Computed values

Q: What does DFT-r2SCAN give for V2B3 (Cmcm)?
A: The 3d-projected electron count per V site in the occupied bands is 3.9, the occupied V 3d band centre relative to E$_{F}$ is -3.01 eV, the 2p-projected electron count per B site in the occupied bands is 2.6 and the occupied B 2p band centre relative to E$_{F}$ is -5.69 eV.